r²SCAN predicts that the (100) surface of MgSeO3 [Pnma] (5.9 Å film) has a surface energy σ of 0.65 J/m².
MACE-MPA-0 (machine-learned potential) predicts that CuYbSb2(101) surface [P4/nmm, no. 129] (11.7 Å thick film) has a surface energy σ of 0.44 J/m².
SevenNet-l3i5 (machine-learned potential) predicts that Mo6V(0001) surface [R-3m, no. 166] (18.8 Å thick film) has a surface energy σ of 3.45 J/m².
r2SCAN+SOC gives ZnPd2Sc3(110) surface [P4/mmm, no. 123] (4.7 Å thick film) (remark: doubtful: it includes the strain energy of another functional's geometry) a surface energy σ of 1.33 J/m².
HSE06 predicts that Sn2IrRhBa(100) surface [P4/nmm, no. 129] (6.9 Å thick film) (remark: doubtful: it includes the strain energy of another functional's geometry) has a surface energy σ of 0.89 J/m².
GGA-PBEsol gives Pt5Co3Fe2(110) surface [P4/mmm, no. 123] (5.7 Å thick film) a surface energy σ of 2.58 J/m².
HISS gives the (110) surface of LaY4Au5 [P4/mmm] (10.0 Å film) (remark: doubtful: it includes the strain energy of another functional's geometry) a surface energy σ of 1.01 J/m².
LDA gives Al5Co4Ir(110) surface [P4/mmm, no. 123] (8.1 Å thick film) (remark: doubtful: it includes the strain energy of another functional's geometry) a surface energy σ of 2.59 J/m².
r²SCAN gives the (11-20) surface of K2Na2HgAs2 [R-3m] (13.3 Å film) a surface energy σ of 0.30 J/m².
rev-vdW-DF2 gives the (001) surface of Li2O [P42/mnm] (9.2 Å film) (remark: doubtful: it includes the strain energy of another functional's geometry) a surface energy σ of 1.28 J/m².
HSE06 predicts that Co2La(11-20) surface [P6/mmm, no. 191] (9.7 Å thick film) (remark: doubtful: it includes the strain energy of another functional's geometry) has a surface energy σ of 0.96 J/m².
r2SCAN+SOC predicts that the (11-20) surface of Pt3CuAl6 [P3m1] (6.3 Å film) (remark: doubtful: it includes the strain energy of another functional's geometry) has a surface energy σ of 1.50 J/m².
r²SCAN predicts that the (11-20) surface of SrAu2Ga2Sn [P-3m1] (9.0 Å film) has a surface energy σ of 0.64 J/m².
r²SCAN gives AlVO3(100) surface [P2_1/m, no. 11] (4.9 Å thick film) (remark: not the ground state) a surface energy σ of 1.55 J/m².
r2SCAN+D3(BJ)-ATM predicts that the (010) surface of Y2ZnSn [P21/m] (8.4 Å film) has a surface energy σ of 1.28 J/m².
GAM predicts that In2Ti3Se6(010) surface [C2/m, no. 12] (10.6 Å thick film) (remark: doubtful: it includes the strain energy of another functional's geometry) has a surface energy σ of 0.16 J/m².
HSE06 predicts that Al3RhSc3Si2(10-10) surface [P-62m, no. 189] (11.4 Å thick film) (remark: doubtful: it includes the strain energy of another functional's geometry) has a surface energy σ of 1.58 J/m².
GGA-PBEsol predicts that Ir2Ti(010) surface [Cmmm, no. 65] (11.8 Å thick film) has a surface energy σ of 3.22 J/m².
r²SCAN gives Cu2BaTe2(010) surface [Pnma, no. 62] (4.4 Å thick film) a surface energy σ of 0.40 J/m².
r2SCAN+rVV10 predicts that the (100) surface of Sn3Ge5C2 [Imm2] (7.7 Å film) (remark: doubtful: it includes the strain energy of another functional's geometry) has a surface energy σ of 0.87 J/m².
r²SCAN predicts that Pt3Ti(100) surface [I4/mmm, no. 139] (3.9 Å thick film) has a surface energy σ of 2.33 J/m².
GGA-PBEsol predicts that Ni2WTiSi2(010) surface [P2_1/m, no. 11] (9.0 Å thick film) has a surface energy σ of 2.86 J/m².
SevenNet-0 (machine-learned potential) gives SnCu2Sc2(110) surface [Cmmm, no. 65] (15.8 Å thick film) a surface energy σ of 1.24 J/m².
r²SCAN gives Zn3FeSc4(110) surface [P4/mmm, no. 123] (9.1 Å thick film) (remark: doubtful) a surface energy σ of 1.30 J/m².